First-principles data

| Formula | Symmetry | Functional | Remark | mh* (harmonic average over directions) [m₀] |
|---|---|---|---|---|
| Cs2AuCl | R-3m | DFT-PBEsol | doubtful | 2.305 |